Computed values

[HSE06] (Gd, Ta)-codoped t-Hf₀.₅Zr₀.₅O₂ (P42/nmc) with dopants on 12.5% and 12.5% of cation sites, respectively, cell and ions relaxed to zero stress, single Hf₁₂Zr₁₂Gd₄Ta₄O₆₄ SQS cell (remark: not checked against measurements; the tetragonal cell is distorted, and is tetragonal only on average; 4f levels left out): theoretical energy band gap (counting any defect levels) = 5.5 eV
[r2SCAN-D4/SMD//B3LYP-D4] aqueous cleavage of the Si-H bond of Si(OSiH3)3-H (a cluster model of silicon's native oxide) by acid hydrolysis with H3O⁺, explicit solvation by 3 further H2O, 1 mol dm⁻³ etchant, by an associative mechanism (remark: this method missed its lab check; the change with temperature is unreliable; probably too high, as the hydronium must stay beside the bond): log10 k (Eyring, per bond, k in s⁻¹, 80 °C, 1 M etchant) = -6.6, log10 k (Eyring, per bond, k in s⁻¹, 160 °C, 1 M etchant) = -5.1
[PBE0-D3(BJ)] gas-phase reaction HfEt(NMe2)3 → HfH(NMe2)3 + C2H4 (remark: not checked against measurements): enthalpy of activation, ΔH‡, at T = 298 K for one step = 146.7 kJ/mol, entropy of activation at 298 K and 1 bar (one step) = -15 J/(mol K)
[r2SCAN+rVV10] clean (110) facet of W, reaction [C4H10O3P]H* + Hf(NMe2)4 → [C4H10O3P]Hf(NMe2)3* + HNMe2 (Hf(NMe2)4 = tetrakis(dimethylamido)hafnium) at a full inhibitor layer of butylphosphonic acid (bound by BuPO3H2 → PC4H10O3* + ½ H2; 5.4 per nm²), cell footprint 1.48 nm² (remark: not checked against measurements; from a constrained structure, not a true saddle): ETS relative to the separated reactants = 4.28 eV, surface reaction barrier starting from the adsorbed state = 4.97 eV
[a collision-limit estimate on r2SCAN-D4//PBE0-D3(BJ) with Lindemann falloff] gas-phase reaction CO2 → CO + O (remark: not checked against measurements; the products need a change of spin): log10 of the upper-bound rate coefficient in s⁻¹ (300 °C, 100 Pa N₂ buffer gas) = -41.0
[HSE06 + Boltzmann transport with a constant mean free path] YNi4As2 (P42/mnm), r2SCAN structure (remark: not checked against measurements): transverse ordinary magnetoresistance Δρ/ρ0 (three-axis mean, B × mean free path = 100 T·nm) = 3.5 %, transverse ordinary magnetoresistance Δρ/ρ0 (three-axis mean, B × mean free path = 1000 T·nm) = 56 %, longitudinal orbital MR ratio [ρ(B) − ρ(0)]/ρ(0) at Bℓ = 100 T nm, three-axis mean = 1.7 %, longitudinal orbital MR ratio [ρ(B) − ρ(0)]/ρ(0) at Bℓ = 1000 T nm, three-axis mean = 23 %
[PBE0-D3(BJ)//ωB97X-D3(BJ)] gaseous VH2, name: vanadium dihydride (remark: not checked against measurements): vertical IE = 8.26 eV, adiabatic ionization energy (rearranged cation) = 6.75 eV, vertical electron affinity (VEA) = 0.74 eV, adiabatic electron affinity (AEA) = 0.78 eV, E(neutral) − E(anion) at the anion's equilibrium geometry = 1.20 eV
[RPBE on rescaled r2SCAN geometries] Al₂Pt (Fm3̄m, #225), N hopping between interstitial positions (remark: not checked against measurements; a lower, broken-up form of the interstitial isn't counted): migration barrier for 3D diffusion without ZPE correction = 0.40 eV, ZPE-corrected 3D migration barrier (ZPE from r2SCAN) = 0.38 eV
[ωB97M-V//PBE0-D3(BJ)] gaseous Cu(Me-amd)2, Me-amd: N,N'-dimethylacetamidinato: ground-state 2S+1 = 2
[r2SCAN molecular dynamics] Cl-terminated Si(100)-(2×1) (one Cl per dimer atom), recoil ejection of Cl from the surface, kick 50° from the outward normal at a random open azimuth to the Cl atom, which has 1 Cl-Si bond to the surface and is outermost, 1.18 nm² cell at 0 K, one trajectory after a recoil of 5.899 eV: highest force resisting the escape of Cl from the surface = 2.47 eV/Å, outward z-displacement of Cl at max. force = 0.38 Å, off-normal flight angle at the point of Cl escape = 50 deg, lateral translational energy of Cl upon detachment from the surface = 0.60 eV, kinetic energy Ek of the slab as the chlorine atom comes free of the surface = 0.51 eV, greatest atomic displacement in the substrate at the instant the recoiling Cl escapes = 0.53 Å
[r2SCAN on r2SCAN+rVV10 geometries] clean AlN(101̄0) surface, intact adsorbed GaMe3, 1.08 nm⁻² coverage (remark: partly dissociated, with a bond stretched by over 18%; at best metastable, as a reacted form is lower): adsorption-induced vacuum level shift ΔE_vac (relative to the surface without adsorbate) = -0.02 eV
[r2SCAN+rVV10//rev-vdW-DF2] BN(C(CH₃)(NCH₃))(CH₃) adsorbed at the (101̄1) facet of Ru (remark: the same calculation in rev-vdW-DF2 missed its lab check): formation energy referenced to gas-phase BH₃, NH₃, CH₄ and H₂ = 0.15 eV